* clean (111) surface of copper, reaction RuO4 → RuO3* + O* at a full inhibitor layer of acetic acid (bound by AcOH → C2H3O2* + ½ H2; 6.7 per nm²), less one molecule per cell,, 1.48 nm² surface unit cell: r²SCAN+rVV10 (remark: the inhibitors move aside, over an unknown barrier) Bader charge of the reacting Cu atom at the transition state 0.33 e, Bader charge of the reacting Ru atom at the transition state 1.55 e, Bader charge of the reacting O atom at the transition state -1.02 e